Compound  Symmetry  Case  Functional  Remark  Result
N$_{2}$Sc$_{4}$Se$_{3}$(010) slab  #12  7.3 Å thick  HSE  -  surface energy γ 1.1 J m-2
BaIrSnGe  P4/nmm  (100) surface, 4.2 Å film  r²SCAN+D3(BJ)  doubtful  mean density of states in a window of roughly ±0.2 eV centred on E$_{F}$ 0.437 states/eV per atom
Co$_{5}$Hf  #216  neutral Co-on-Hf antisite (Co$_\text{Hf}$), 24-atom host supercell  r²SCAN  -  average outward relaxation of the first-neighbor shell around the defect -0.062 Å; largest displacement of a host atom 0.071 Å
trinickel silicide(311) slab  #221  6.3 Å thick  HSE  -  mean density of states in a window of roughly ±0.2 eV centred on E$_{F}$ 0.409 states/eV per atom
Zr4AuIn3  P4/mmm  (110) surface, 6.6 Å film  GGA-PBEsol  -  WF 3.9 eV
MnNiZn6  P4/mmm  Cu substituting for Ni, 1 in 4  r²SCAN  -  mean density of states in a window of roughly ±0.4 eV centred on E$_{F}$ 0.316 states/eV per atom; spin polarization P close to the Fermi level -8.77 %; highest spin magnetic moment among all atomic sites 3.614 μ_B
PbSnTe$_{2}$  #38  atomically thin sheet, 1 ML  rev-vdW-DF2  doubtful  VBM depth below vacuum 4.3 eV
Co8NiB2Si4  I-42m  neutral Co-on-B antisite, 30-atom cell, from the pure elements  MS0  doubtful: it includes the strain energy of another functional's geometry  energy of formation 0.3 eV
Fe$_{2}$PdRh  #123  neutral Pd-on-Fe antisite (Pd$_\text{Fe}$), 32-atom host supercell  HSE  -  highest spin magnetic moment among all atomic sites 3.732 μ_B
zirconium diphosphate  #58  -  r²SCAN+rVV10  -  heat of formation -2.9 eV per atom
BaAuFeF6  C2  -  r²SCAN  doubtful: two programs disagree under PBEsol  highest spin magnetic moment among all atomic sites 4.256 μ_B
YAu6Al  C2/m  -  GGA-PBEsol  -  minimum interatomic distance 2.620 Å
Cu$_{2}$LaP$_{2}$(100) slab  #129  4.2 Å thick  GGA-PBEsol  -  surface energy γ 1.0 J m-2
MoN$_{2}$Zr  #187  neutral Mo interstitial (Mo$_\text{i}$), 32-atom supercell, elemental reference states  r²SCAN  -  energy of formation 4.1 eV
AtBaH$_{2}$  #8  -  PBE0  doubtful: it relaxed to a cell whose proportions differ from the given one's by over 8%  calculated max. energy gap near E$_{F}$ 4.726 eV; calculated energy gap between occupied and unoccupied states 4.726 eV
ordered Rb$_{0.5}$K$_{1.5}$NaAs(11$\bar{2}$0) slab  #156  8.0 Å thick  HSE  -  calculated minimum direct band gap 0.317 eV
HfSeTe  #10  -  r²SCAN+D3(BJ)  -  mean density of states in a window of roughly ±0.4 eV centred on E$_{F}$ 0.126 states/eV per atom
AuC$_{2}$GaTi$_{4}$  #187  -  r²SCAN  doubtful: the average over energy may be far from the value at the Fermi level itself, and can even change the other way  mean density of states in a window of roughly ±0.4 eV centred on E$_{F}$ 0.537 states/eV per atom
Bi$_{2}$Rh$_{2}$Sr  #11  -  TM  -  mean density of states in a window of roughly ±0.2 eV centred on E$_{F}$ 0.630 states/eV per atom
Ca2MgAg3Al4  P-4m2  neutral Ag vacancy (5-fold site), 30-atom cell  GGA-PBEsol  -  average outward relaxation of the first-neighbor shell around the defect -0.107 Å; largest displacement of a host atom 0.115 Å
GaTiZn  #187  -  r²SCAN+SOC  -  mean density of states in a window of roughly ±0.2 eV centred on E$_{F}$ 0.394 states/eV per atom; mean Fermi speed 3.733 10⁵ m/s
La$_{2}$STe$_{2}$(110) slab  #36  8.7 Å thick  rev-vdW-DF2  doubtful: it includes the strain energy of another functional's geometry  surface energy γ 0.8 J m-2
YPd6Sb  P4/mmm  -  PET-OMAD-S (machine-learned potential)  -  V/N 16 Å³/atom
Ca$_{2}$GeNi$_{2}$(100) slab  #15  8.9 Å thick  HSE  -  WF 2.8 eV
Si$_{3}$Y$_{4}$Zr  #162  Hf on the Zr site (Hf$_\text{Zr}$), 1/4 substitution  LDA  -  mean density of states in a window of roughly ±0.4 eV centred on E$_{F}$ 0.795 states/eV per atom
orthorhombic-II hafnium dioxide  -  Mn on the Hf site (Mn$_\text{Hf}$), 1/8 substitution  PBEsol+DMFT  -  highest long-lived on-site d-electron moment in the paramagnetic (PM) phase 3.025 μ_B; largest instantaneous d-shell magnetic moment 3.226 μ_B
CNTaTi(11$\bar{2}$0) slab  #160  4.6 Å thick  GGA-PBEsol  -  mean density of states in a window of roughly ±0.2 eV centred on E$_{F}$ 0.473 states/eV per atom
Bi$_{2}$FeZr$_{6}$  #157  neutral Zr-on-Bi antisite (Zr$_\text{Bi}$), 27-atom host supercell  r²SCAN  -  mean density of states in a window of roughly ±0.4 eV centred on E$_{F}$ 0.972 states/eV per atom
Be$_{2}$CaN$_{2}$(100) slab  #140  8.3 Å thick  r²SCAN  -  surface energy γ 2.6 J m-2
Ga$_{3}$Hf$_{3}$NiRh$_{2}$(10$\bar{1}$0) slab  #189  6.1 Å thick  SOGGA  -  WF 4.0 eV
RuO2  Pa-3  As substituting for O, 1 in 16  HSE  -  ΔE$_{sub}$ 3.9 eV
Sr6GeN2  C2/m  (010) surface, 10.5 Å film  optB88-vdW  doubtful: it includes the strain energy of another functional's geometry  surface energy γ 0.5 J m-2